We ran r²SCAN on a neutral Fe antisite on the Pt site in Fe6PtNi [Fm-3m, No. 225] (cell size N_atoms = 32) and found that its density of states within about 0.4 eV of the Fermi energy is 0.909 states/eV per atom, its spin polarization ratio near the Fermi energy is -71.59 %, its M_tot per cell is 75.71 Bohr magnetons and its largest single-site spin moment (m_max) is 2.957 Bohr magnetons.
We ran r²SCAN on Mn-site Fe in full-Heusler Co2MnGa (1/8 substitution) and found that its density of states within about 0.4 eV of the Fermi energy is 0.638 states/eV per atom, its spin polarization ratio near the Fermi energy is 6.14 %, its M_tot per cell is 36.58 Bohr magnetons and its largest single-site spin moment (m_max) is 2.988 Bohr magnetons.
When an isolated sheet of TaMoSe4 is calculated with PBE (remark: doubtful), the density of states within about 0.4 eV of the Fermi energy is 0.515 states/eV per atom.
We ran PBEsol on Pd2Pt2Al3Ge [P1, No. 1] and found that its density of states within about 0.4 eV of the Fermi energy is 0.230 states/eV per atom and its mixing energy relative to Pd4Al3Ge and Pt4Al3Ge in the R3 structure is -16.89 meV/atom.
When Cl substituting for O (next to 2 W) in WReO6 [P4/mmm] (4.17% Cl) is calculated with PBEsol, the density of states within about 0.4 eV of the Fermi energy is 0.216 states/eV per atom.
When Hf-site Zr in HfCrFe2 [P4/mmm, No. 123] (dopant: Zr, 25%) is calculated with r²SCAN, the density of states within about 0.4 eV of the Fermi energy is 1.014 states/eV per atom.
When Ga substituting for Ag in LuAg [Pm-3m] (1 in 16) is calculated with PBE, the density of states within about 0.4 eV of the Fermi energy is 0.608 states/eV per atom.
When Pb substituting for Ti in Sc3TiN4 [Pm-3m] (1 in 4) is calculated with PBE, the density of states within about 0.4 eV of the Fermi energy is 0.157 states/eV per atom.
When Hf2TaNbTe8 [C2/m] is calculated with r²SCAN+D3(BJ), the density of states within about 0.4 eV of the Fermi energy is 0.494 states/eV per atom and the mixing energy relative to HfTaTe4 and HfNbTe4 in the P2/m structure is -0.760 meV/atom.
When Ta-site Sn (site 2 of 2) in Ta2Nb4C3 [Cm, No. 8] (1/6 substitution) is calculated with r²SCAN+SOC, the density of states within about 0.4 eV of the Fermi energy is 0.328 states/eV per atom.
When P-site As (8-fold site) in Sc3P2 [P4/m, No. 83] (dopant: As, 12.5%) is calculated with r²SCAN, the density of states within about 0.4 eV of the Fermi energy is 0.777 states/eV per atom.
We ran r²SCAN on Co-site Mn (site 4 of 8) in TaNb2Co8Ni [Pmm2, No. 25] (dopant: Mn, 12.5%) and found that its density of states within about 0.4 eV of the Fermi energy is 0.582 states/eV per atom, its spin polarization ratio near the Fermi energy is -72.75 % and its largest single-site spin moment (m_max) is 2.746 Bohr magnetons.
We ran PBEsol on ZrN [P63/mmc, No. 194] and found that its density of states within about 0.4 eV of the Fermi energy is 0.370 states/eV per atom.
We ran r²SCAN on a neutral Ge vacancy in Ti2SiGe [C2/m] (28-atom cell) and found that its density of states within about 0.4 eV of the Fermi energy is 0.647 states/eV per atom.
When a neutral Nb-on-Te antisite in NbWSe3Te [P3m1] (24-atom cell) is calculated with PBE+D3(BJ), the density of states within about 0.4 eV of the Fermi energy is 0.302 states/eV per atom.
When Ti-site W in rock salt TiC [Fm-3m, No. 225] (1/16 substitution) is calculated with r²SCAN, the density of states within about 0.4 eV of the Fermi energy is 0.185 states/eV per atom.
We ran rSCAN on CaIn2Si2 [P4mm, No. 99] and found that its density of states within about 0.4 eV of the Fermi energy is 0.154 states/eV per atom.
When a neutral Si antisite on the Ni site (site 1 of 2) in CoNi3Si8 [Cmmm, No. 65] (cell size N_atoms = 24) is calculated with PBE, the density of states within about 0.4 eV of the Fermi energy is 0.280 states/eV per atom.
We ran r²SCAN on SrPtAs [P63/mmc, No. 194] (remark: doubtful) and found that its density of states within about 0.4 eV of the Fermi energy is 0.508 states/eV per atom.
We ran PBE on Ta4Cu3PtAl8 [Immm] and found that its density of states within about 0.4 eV of the Fermi energy is 0.933 states/eV per atom.
When ZrNb3Si2C6 [P3m1, No. 156] is calculated with AM05, the density of states within about 0.4 eV of the Fermi energy is 0.288 states/eV per atom.
When ZrSi2 [Fddd, No. 70] is calculated with PBE, the density of states within about 0.4 eV of the Fermi energy is 0.352 states/eV per atom.
When N-site Cl (site 3 of 4) in ordered W0.5Mo0.5N [P3m1, No. 156] (1/16 substitution) is calculated with PBEsol, the density of states within about 0.4 eV of the Fermi energy is 0.434 states/eV per atom.
We ran r²SCAN on Sr3Ti2RuO9 [P-3m1, No. 164] and found that its density of states within about 0.4 eV of the Fermi energy is 0.151 states/eV per atom, its spin polarization ratio near the Fermi energy is -98.11 %, its G_VRH is 108.0 GPa, its aggregate Young's modulus Y (VRH) is 272.8 GPa, its elastic stiffness coefficient c11 is 332.1 GPa and its elastic stiffness coefficient c12 is 119.0 GPa.
We ran PBEsol on Cu-site Bi in a sheet of CuO (dopant: Bi, 25%) and found that its density of states within about 0.4 eV of the Fermi energy is 0.368 states/eV per atom.
We ran PBEsol on post-perovskite CaIrO3 and found that its density of states within about 0.4 eV of the Fermi energy is 0.493 states/eV per atom and its spin polarization ratio near the Fermi energy is -6.81 %.
We ran rVV10 on Ge-IV and found that its density of states within about 0.4 eV of the Fermi energy is 0.222 states/eV per atom.
We ran revPBE on CaF2-type CoSi2 and found that its density of states within about 0.4 eV of the Fermi energy is 0.350 states/eV per atom.
We ran LDA on ordered In0.375Ga0.125Al0.5 [Pm, No. 6] and found that its density of states within about 0.4 eV of the Fermi energy is 0.399 states/eV per atom.
When Pt-site Zn in W6RhPt [P4/mmm, No. 123] (1/4 substitution) is calculated with PBEsol, the density of states within about 0.4 eV of the Fermi energy is 0.801 states/eV per atom.
We ran PBE on CuPtAl6 [P4/mmm, No. 123] and found that its density of states within about 0.4 eV of the Fermi energy is 0.369 states/eV per atom and its mixing energy relative to CuAl3 and PtAl3 in the Pm-3m structure is -6.111 meV/atom.
When a neutral Au vacancy in Na2AuSn [F-43m, No. 216] (cell size N_atoms = 32) is calculated with PBEsol, the density of states within about 0.4 eV of the Fermi energy is 0.359 states/eV per atom.